- cubic RuSi (Pm-3m, #221), vacancy-mediated Ir diffusion, at a Ru lattice site with a paired Ru vacancy, rich limits bounded by the pure elements or by spontaneously forming vacancies, no competing compounds included: RPBE on r2SCAN geometries (remark: the same calculation in r2SCAN missed its lab check; an upper bound; diffusion in real samples may be far faster) activation energy of diffusion with equilibrium vacancies, Ru-rich 4.63 eV, activation energy of diffusion with equilibrium vacancies, Si-rich 4.16 eV
- hexagonal Os (P63/mmc, #194), vacancy-mediated Ir diffusion, on the Os sublattice, in a pair with one Os vacancy: PBEsol on r2SCAN geometries (remark: the same calculation in r2SCAN missed its lab check on differences between solutes) activation energy of diffusion with equilibrium vacancies 6.58 eV, activation energy of diffusion at a fixed vacancy concentration 3.11 eV
- hexagonal Pd2Si (P-62m, #189), vacancy-mediated Ca diffusion, at a Pd lattice site with a paired Pd vacancy, rich limits bounded by the pure elements or by spontaneously forming vacancies, no competing compounds included: r²SCAN (remark: this method missed its lab check; diffusion in real samples may be far faster) activation energy of diffusion with equilibrium vacancies, Pd-rich 2.35 eV, activation energy of diffusion with equilibrium vacancies, Si-rich 1.31 eV
- hexagonal TaN (P-6m2, #187), vacancy-mediated Fe diffusion, at a Ta lattice site with a paired Ta vacancy, rich limits bounded by the pure elements or by spontaneously forming vacancies, no competing compounds included: PBEsol on r2SCAN geometries (remark: the same calculation in r2SCAN missed its lab check; diffusion in real samples may be far faster) activation energy of diffusion with equilibrium vacancies, Ta-rich 6.54 eV, activation energy of diffusion with equilibrium vacancies, N-rich 3.87 eV
- hexagonal Ti3SiC2 (P63/mmc, #194), vacancy-mediated Zn diffusion, on the Si sublattice, in a pair with one Si vacancy: r²SCAN (remark: this method missed its lab check; diffusion in real samples may be far faster) Ea for diffusion, equilibrium cv, vs. bulk Si 2.89 eV
- hexagonal V2AlC (P63/mmc, #194), vacancy-mediated Mn diffusion, on the Al sublattice, in a pair with one Al vacancy: PBEsol on r2SCAN geometries (remark: the same calculation in r2SCAN missed its lab check; diffusion in real samples may be far faster) Ea for diffusion, equilibrium cv, vs. bulk Al 3.96 eV
- tetragonal Ru2Al3 (I4/mmm, #139), vacancy-mediated Pd diffusion, at a Ru lattice site with a paired Ru vacancy, rich limits bounded by the pure elements or by spontaneously forming vacancies, no competing compounds included: PBEsol on r2SCAN geometries (remark: the same calculation in r2SCAN missed its lab check; an upper bound; diffusion in real samples may be far faster) activation energy of diffusion with equilibrium vacancies, Ru-rich 5.57 eV, activation energy of diffusion with equilibrium vacancies, Al-rich 3.89 eV
- tetragonal NbAl3 (I4/mmm, #139), vacancy-mediated Zr diffusion, at an Al lattice site with a paired Al vacancy, rich limits bounded by the pure elements or by spontaneously forming vacancies, no competing compounds included: RPBE on r2SCAN geometries (remark: the same calculation in r2SCAN missed its lab check; diffusion in real samples may be far faster) activation energy of diffusion with equilibrium vacancies, Nb-rich 2.63 eV, activation energy of diffusion with equilibrium vacancies, Al-rich 3.19 eV
- tetragonal TiAlN2 (I41/amd, #141), vacancy-mediated Pd diffusion, ordered alloy, substitutional on the N site, paired with a N vacancy: RPBE on r2SCAN geometries (remark: the same calculation in r2SCAN missed its lab check; diffusion in real samples may be far faster) equilibrium-vacancy diffusion activation energy with the chemical potential set by N2 5.46 eV
- trigonal Ni2Al3 (P-3m1, #164), vacancy-mediated Pt diffusion, at an Al lattice site with a paired Al vacancy, rich limits bounded by the pure elements or by spontaneously forming vacancies, no competing compounds included: RPBE on r2SCAN geometries (remark: the same calculation in r2SCAN missed its lab check; an upper bound; diffusion in real samples may be far faster) activation energy of diffusion with equilibrium vacancies, Ni-rich 2.66 eV, activation energy of diffusion with equilibrium vacancies, Al-rich 3.65 eV
- Al (Fm-3m), Al migration by the vacancy mechanism, self-diffusion: r²SCAN activation energy of diffusion with equilibrium vacancies 1.51 eV
- WSi2 (I4/mmm), V migration by the vacancy mechanism, on W's site, paired with a vacancy of W, rich limits set by the pure elements or spontaneous vacancies, ignoring other compounds: r²SCAN (remark: this method missed its lab check; may not be converged with the cell's size; an upper bound; diffusion in real samples may be far faster) activation energy of diffusion with equilibrium vacancies, W-rich 10.28 eV, activation energy of diffusion with equilibrium vacancies, Si-rich 9.35 eV
- ZrC (Fm-3m), In migration by the vacancy mechanism, on Zr's site, paired with a vacancy of Zr, rich limits set by the pure elements or spontaneous vacancies, ignoring other compounds: PBEsol on r2SCAN geometries (remark: the same calculation in r2SCAN missed its lab check; a lower path may be missing; diffusion in real samples may be far faster) activation energy of diffusion with equilibrium vacancies, Zr-rich 9.77 eV, activation energy of diffusion with equilibrium vacancies, C-rich 8.80 eV
- HfB2 (P6/mmm), Y migration by the vacancy mechanism, on Hf's site, paired with a vacancy of Hf, rich limits set by the pure elements or spontaneous vacancies, ignoring other compounds: optB86b-vdW on r2SCAN geometries (remark: the same calculation in r2SCAN missed its lab check; may not be converged with the cell's size; diffusion in real samples may be far faster) activation energy of diffusion with equilibrium vacancies, Hf-rich 11.34 eV, activation energy of diffusion with equilibrium vacancies, B-rich 8.21 eV
- cubic Au (Fm-3m, #225), vacancy-mediated Cr diffusion, on the Au sublattice, in a pair with one Au vacancy: r²SCAN (remark: this method missed its lab check on differences between solutes) activation energy of diffusion with equilibrium vacancies 1.23 eV, activation energy of diffusion at a fixed vacancy concentration 0.80 eV
- cubic TaC (Fm-3m, #225), vacancy-mediated Be diffusion, at a Ta lattice site with a paired Ta vacancy, rich limits bounded by the pure elements or by spontaneously forming vacancies, no competing compounds included: RPBE on r2SCAN geometries (remark: the same calculation in r2SCAN missed its lab check; the lowest pair isn't fully relaxed; diffusion in real samples may be far faster) activation energy of diffusion with equilibrium vacancies, Ta-rich 6.53 eV, activation energy of diffusion with equilibrium vacancies, C-rich 6.12 eV
- ZrSi2 (Cmcm), W migration by the vacancy mechanism, on Zr's site, paired with a vacancy of Zr, axes c < a < b, rich limits set by the pure elements or spontaneous vacancies, ignoring other compounds: r²SCAN (remark: this method missed its lab check; an upper bound; diffusion in real samples may be far faster) activation energy of diffusion with equilibrium vacancies, Zr-rich 7.47 eV, activation energy of diffusion with equilibrium vacancies, Si-rich 5.88 eV
- orthorhombic Ni2Si (Pnma, #62), vacancy-mediated Zr diffusion, Ni sublattice, paired with V_Ni, lattice parameters b < a < c, rich limits at the elemental references or the onset of spontaneous vacancy formation, other compounds not considered: PBEsol on r2SCAN geometries (remark: the same calculation in r2SCAN missed its lab check; an upper bound; diffusion in real samples may be far faster) activation energy of diffusion with equilibrium vacancies, Ni-rich 2.65 eV, activation energy of diffusion with equilibrium vacancies, Si-rich 1.71 eV
- cubic PtAl2 (Fm-3m, #225), vacancy-mediated Re diffusion, at an Al lattice site with a paired Al vacancy, rich limits bounded by the pure elements or by spontaneously forming vacancies, no competing compounds included: PBEsol on r2SCAN geometries (remark: the same calculation in r2SCAN missed its lab check; a structure wasn't relaxed in its final electronic state; diffusion in real samples may be far faster) activation energy of diffusion with equilibrium vacancies, Pt-rich 2.87 eV, activation energy of diffusion with equilibrium vacancies, Al-rich 4.17 eV
- cubic TiN (Fm-3m, #225), vacancy-mediated Hf diffusion, at a Ti lattice site with a paired Ti vacancy, rich limits bounded by the pure elements or by spontaneously forming vacancies, no competing compounds included: RPBE on r2SCAN geometries (remark: the same calculation in r2SCAN missed its lab check; diffusion in real samples may be far faster) activation energy of diffusion with equilibrium vacancies, Ti-rich 6.00 eV, activation energy of diffusion with equilibrium vacancies, N-rich 4.24 eV
- cubic RuAl (Pm-3m, #221), vacancy-mediated K diffusion, at an Al lattice site with a paired Al vacancy, rich limits bounded by the pure elements or by spontaneously forming vacancies, no competing compounds included: r²SCAN (remark: this method missed its lab check; a structure wasn't relaxed in its final electronic state; a lower path may be missing; the vacancy wasn't relaxed in its final electronic state; diffusion in real samples may be far faster) activation energy of diffusion with equilibrium vacancies, Ru-rich 4.15 eV, activation energy of diffusion with equilibrium vacancies, Al-rich 5.57 eV
- hexagonal NbSi2 (P6222, #180), vacancy-mediated Ga diffusion, at a Si lattice site with a paired Si vacancy, rich limits bounded by the pure elements or by spontaneously forming vacancies, no competing compounds included: optB86b-vdW on r2SCAN geometries (remark: the same calculation in r2SCAN missed its lab check; diffusion in real samples may be far faster) activation energy of diffusion with equilibrium vacancies, Nb-rich 2.33 eV, activation energy of diffusion with equilibrium vacancies, Si-rich 3.13 eV
- cubic ScAl (Pm-3m, #221), vacancy-mediated vanadium diffusion, at a Sc lattice site with a paired Sc vacancy, rich limits bounded by the pure elements or by spontaneously forming vacancies, no competing compounds included: optB86b-vdW on r2SCAN geometries (remark: the same calculation in r2SCAN missed its lab check; the whole cell distorts, so it may depend on the cell's size; an upper bound; diffusion in real samples may be far faster) activation energy of diffusion with equilibrium vacancies, Sc-rich 2.47 eV, activation energy of diffusion with equilibrium vacancies, Al-rich 1.52 eV
- TiSi (Pnma), Cu migration by the vacancy mechanism, on Si's site, paired with a vacancy of Si, axes b < c < a, rich limits set by the pure elements or spontaneous vacancies, ignoring other compounds: optB86b-vdW on r2SCAN geometries (remark: the same calculation in r2SCAN missed its lab check; an upper bound; diffusion in real samples may be far faster) activation energy of diffusion with equilibrium vacancies, Ti-rich 4.06 eV, activation energy of diffusion with equilibrium vacancies, Si-rich 5.60 eV
- hexagonal NbN (P-6m2, #187), vacancy-mediated Zn diffusion, at a N lattice site with a paired N vacancy, rich limits bounded by the pure elements or by spontaneously forming vacancies, no competing compounds included: optB86b-vdW on r2SCAN geometries (remark: the same calculation in r2SCAN missed its lab check; diffusion in real samples may be far faster) activation energy of diffusion with equilibrium vacancies, Nb-rich 4.21 eV, activation energy of diffusion with equilibrium vacancies, N-rich 6.88 eV
- hexagonal Re (P63/mmc, #194), vacancy-mediated Mg diffusion, on the Re sublattice, in a pair with one Re vacancy: r²SCAN (remark: this method missed its lab check on differences between solutes) activation energy of diffusion with equilibrium vacancies 4.75 eV, activation energy of diffusion at a fixed vacancy concentration 1.50 eV
- orthorhombic IrSi (Pnma, #62), vacancy-mediated Rh diffusion, Rh on an Si site next to an Si vacancy, the lowest-energy complex having Rh shifted to Ir's site, axis order b < a < c, μ limits set by elemental references or spontaneous vacancies, other phases excluded: PBEsol on r2SCAN geometries (remark: the same calculation in r2SCAN missed its lab check; an upper bound; diffusion in real samples may be far faster) activation energy of diffusion with equilibrium vacancies, Ir-rich 2.51 eV, activation energy of diffusion with equilibrium vacancies, Si-rich 3.97 eV
- ZrN (Fm-3m), In migration by the vacancy mechanism, on N's site, paired with a vacancy of N, rich limits set by the pure elements or spontaneous vacancies, ignoring other compounds: RPBE on r2SCAN geometries (remark: the same calculation in r2SCAN missed its lab check; diffusion in real samples may be far faster) activation energy of diffusion with equilibrium vacancies, Zr-rich 2.71 eV, activation energy of diffusion with equilibrium vacancies, N-rich 4.68 eV
- cubic RuTi (Pm-3m, #221), vacancy-mediated Rh diffusion, at a Ru lattice site with a paired Ru vacancy, rich limits bounded by the pure elements or by spontaneously forming vacancies, no competing compounds included: r²SCAN (remark: this method missed its lab check; an upper bound; diffusion in real samples may be far faster) activation energy of diffusion with equilibrium vacancies, Ru-rich 7.06 eV, activation energy of diffusion with equilibrium vacancies, Ti-rich 5.36 eV
- cubic RhAl (Pm-3m, #221), vacancy-mediated Au diffusion, at a Rh lattice site with a paired Rh vacancy, rich limits bounded by the pure elements or by spontaneously forming vacancies, no competing compounds included: PBEsol on r2SCAN geometries (remark: the same calculation in r2SCAN missed its lab check; an upper bound; diffusion in real samples may be far faster) activation energy of diffusion with equilibrium vacancies, Rh-rich 5.14 eV, activation energy of diffusion with equilibrium vacancies, Al-rich 3.20 eV